formula; symmetry; method; result
K₄SrC₃N₆; Im-3m, cubic; r²SCAN; atomic volume 16.8 Å^3/atom
C15 Ni₂Np; -; r²SCAN; "⟨V_Bader⟩(Np) 18.9 Å^3; ⟨V_Bader⟩(Ni) 12.9 Å^3"
Cu₂MoO₇Se; P2₁/c, monoclinic; r2SCAN+rVV10 shifted to the HSE06 gap; "refractive index along a* (λ = 589 nm) 2.00; n (E ∥ b, λ = 589 nm) 2.12; refractive index nc at 589 nm 2.18"
Ba4Sb2O9; P63/m; r²SCAN; in-plane (ab) hole effective mass 3.1 m_0
Ni₈ZrYB₂; P6/mmm, hexagonal; r²SCAN; "⟨V_Bader⟩(Y) 14.1 Å^3; ⟨V_Bader⟩(Zr) 13.2 Å^3; ⟨V_Bader⟩(Ni) 12.5 Å^3; ⟨V_Bader⟩(B) 7.5 Å^3"
BaCa₃C₄O₁₂; R32, rhombohedral; r²SCAN; atomic volume 13.5 Å^3/atom
PdNbTa; P4/nmm, tetragonal; r²SCAN; Fermi-level DOS including spin-orbit effects 0.71 per eV per atom
Sn₂Pt₂VSc; Pmn2₁, orthorhombic; r²SCAN; net spin moment 0.00 μB per atom